Computed values

r²SCAN gives InYS2 [R-3m] a hole mass (harmonic mean over directions) of 0.314 m_e, a shear modulus (Hill average) of 25.90 GPa, a Young's modulus (Hill average) of 65.65 GPa, an elastic constant C11 of 88.05 GPa and an elastic constant C12 of 24.37 GPa.

PET-OMat-S (machine-learned potential) predicts that BaLiSbICl5 [P1] has a shear modulus (Hill average) of 7.41 GPa, a Young's modulus (Hill average) of 19.83 GPa, a Poisson's ratio (Hill average) of 0.337, a longitudinal speed of sound in a polycrystal of 3.032 km/s, a transverse speed of sound in a polycrystal of 1.503 km/s and an elastic Debye temperature of 158.1 K.